## a regular Zn-O bond near the interface of amorphous SiO2 on amorphous InGaZnO4, 0.6 Å into the amorphous SiO2 from interface 1, total charge 0, reaction: among the atoms of Zn-O + NH3, a step that breaks In-O, In-O, Zn-O, Zn-O, Zn-O, Si-N and N-H and forms In-O, Zn-N, Zn-O, Zn-N and O-H
HSE06 results
remark: one path at one site in one model; a more direct path may be much lower; may include a change elsewhere in the stack; not checked against measurements
saddle-point energy relative to the neutral site and NH3 at infinite separation: 3.73 eV